Calculated properties

SrAgAuAl3 (#194) by PBEsol+D3(BJ) (remark: doubtful: it includes the strain energy of another functional's geometry) -> mixing energy relative to SrAg2Al3 and SrAu2Al3 in the P6/mmm structure -1.48 meV per atom